At the ωB97M-V//ωB97X-D3(BJ) level, the gas-phase dissociation LaCl3(PMe3)⁻ → LaCl3⁻ + PMe3 (remark: not checked against measurements) shows a dissociation energy at 0 K of 0.54 eV.

At the r²SCAN+rVV10 level, a Ru atom (in a molecule with no bond to the surface; bonded to 8 C) of intact adsorbed RuCpEt(CO)2 on α-cristobalite SiO₂ (101) with silanol number α_OH = 4.9 nm⁻² (single silanols) (surface coverage 0.61 nm⁻²) shows a min. Ru-C bond distance of 1.85 Å, a largest bond length d(Ru–C) of 2.29 Å and a vertical distance above the highest heavy atom of the adsorbate-free surface of 2.6 Å.

According to HSE06 (relaxed in HSE06), fluorine incorporated in place of oxygen in an amorphous oxide of In, Ga and Zn in the atomic ratio 3:2:1 (oxygen position formerly bound to one gallium (2.00 Å) and three indium atoms (2.15, 2.17, 2.23 Å)) (remark: a learned potential made the glass; not checked against measurements; one site in one model) has a Fermi level, counted upwards from the conduction band minimum, at which the ion takes two electrons and parts into a neutral O vacancy and a distant ion (charge +1) of 0.88 eV.

According to PBEsol on rescaled r²SCAN geometries, interstitial Cl in NbAl3 in I4/mmm (most stable site, Cl taken from HCl with release of H2) (remark: not checked against measurements) has a heat of solution without zero-point correction of 5.64 eV and an E_sol incl. r2SCAN ZPE of 5.65 eV.

At the HSE06+D3(BJ) level, an O vacancy with added H near the interface of amorphous Al2O3 on SnO(001) (1.1 Å into the amorphous Al2O3 from interface 1) (remark: one site in one model; shallow levels aren't counted; a nearby site is lower; a lower state of another sort isn't counted) shows a stable charge state for E_F from E_V to E_C in SnO of 1 e.

At the PBEsol on r²SCAN geometries level, B_W in a-Ta₄₀W₃₅Si₂₅ (averaged over sites) (remark: not checked against measurements; a learned potential made the glass; only 2 sites gave a value) shows an E_sub (vs. bulk B and bulk W) of 0.41 eV.

At the ωB97X-D3(BJ) level, gaseous CrCp(CO)2(NO)⁺ (doublet, cation of: dicarbonyl(cyclopentadienyl)(nitrosyl)chromium) shows a largest ∠C–Cr–N of 95 degrees and an angle subtended at Cr by the cyclopentadienyl ring centre and the N atom of 125 degrees.

At the DFT-LDA level, tetragonal (P42/nmc) ZrO2 with Sr on 3.12% of the cation sites, compensating vacancies on 1.56% of the O sites and uncompensated vacancies on 1.56% of the O sites (stress-free, one quasi-random Zr31SrO62 cell) (remark: not checked against measurements) shows a mean optical dielectric constant of 5.74.

At the binary-encounter-Bethe (BEB) theory on Hartree-Fock orbitals with an ωB97M-V threshold level, gaseous SiH3(dmp) (name: (3-dimethylaminopropyl)silane) (remark: this method missed its lab check) shows a σ_max (total electron-impact ionization) of 19.7 Å².

At the HSE06 on r²SCAN geometries level, an O atom (bonded to 2 In and 2 Zn; 3.99 Å from the defect) at an O vacancy holding one H (charge -1; as H on metal; the missing O was bonded to 2 Ga and 2 Zn; nearest metals Ga at 1.6 Å, Zn at 1.7 Å, Zn at 2.0 Å, Ga at 2.5 Å and Zn at 3.4 Å) in amorphous InGaZnO4 (cooled at 3 K/ps) (remark: such values missed their lab check; a learned potential made the glass; it may ionize in a larger cell; metals trap two of the electrons, and in HSE06 such forms are almost never as stable as charge +1) shows a ¹⁷O quadrupole coupling C_Q (eQV_zz/h) of -1.79 MHz.

According to HSE06 on r²SCAN geometries, an O atom (bonded to 1 In, 1 Ga and 2 Zn; 3.54 Å from the defect) at an O vacancy with one H 3.3 Å away (charge -1; as H on metal; the missing O was bonded to 2 In and 2 Zn; the metals nearest to the vacant site are In at 1.6 Å, Zn at 1.8 Å, Zn at 2.0 Å, Zn at 2.3 Å and Zn at 3.6 Å) in amorphous In-Ga-Zn-O (In:Ga:Zn = 5:1:6) (remark: such values missed their lab check; a learned potential made the glass; it may ionize in a larger cell; metals trap two of the electrons, and in HSE06 such forms are almost never as stable as charge +1) has a ¹⁷O quadrupole coupling C_Q (eQV_zz/h) of 1.83 MHz.

At the r²SCAN+rVV10//rev-vdW-DF2 level, *CF₂O → *CF₂ + *O over Ir(100) (remark: not checked against measurements) shows a Δ_rE for separately adsorbed species of -0.29 eV.